Cd2STe in #166 by LDA -> average DOS within approximately ±0.2 eV of the Fermi level 0.297 states/eV per atom
CeCoIrGe2 in I-4m2 by PET-OMat-S (machine-learned potential) -> enthalpy of formation -0.7 eV per atom